First-principles data

revPBE gives the (101) surface of tetragonal Ta2Co in I4/mcm, #140 (9.7 Å film) (remark: doubtful: it includes the strain energy of another functional's geometry) a surface energy of 2.91 J/m2.

DFT (PBEsol) gives demicheleite-(I) (BiSI) in Pnma, #62 a computed band gap of 1.64 eV. In the lab, it shows an optical gap of 1.64 eV (optical absorption).